Simulation summary

Cu2Mn3Se4 (P-43m) by HSE -> calculated VBM–CBM gap 1.8 eV
GeO2 (C2/m) by GW (G₀W₀@r²SCAN) -> calculated VBM–CBM gap 4.8 eV; vs expt.: GeO2 (rutile, P42/mnm): band gap = 4.68 eV
CuScGaPN4 (I-4) by HSE -> calculated VBM–CBM gap 2.8 eV
CsO3P (I-4) by r²SCAN0 -> calculated VBM–CBM gap 8.1 eV
Fe2O6W (Cc) by r²SCAN+U -> calculated VBM–CBM gap 2.5 eV
AgAsCu2S4 (Pmn21) by HSE -> calculated VBM–CBM gap 1.3 eV
C11Co4NZr12 (Pmmm) by GGA-PBEsol -> calculated VBM–CBM gap 0.0 eV
BiO4Ru (C2/c) by HSEsol -> calculated VBM–CBM gap 1.1 eV